According to r²SCAN+rVV10//rev-vdW-DF2, an adlayer of C2H4 on Rh(100) (1.16 nm² cell) has an average adsorption energy per adsorbate at a coverage of 0.9 nm⁻² (negative if bound) of -1.67 eV, an average adsorption energy per adsorbate at a coverage of 1.7 nm⁻² (negative if bound) of -1.66 eV, an average adsorption energy per adsorbate at a coverage of 2.6 nm⁻² (negative if bound) of -1.65 eV, an average adsorption energy per adsorbate at a coverage of 3.4 nm⁻² (negative if bound) of -1.64 eV, an average adsorption energy per adsorbate at a coverage of 4.3 nm⁻² (negative if bound) of -1.61 eV and an average adsorption energy per adsorbate at a coverage of 5.2 nm⁻² (negative if bound) of -1.56 eV.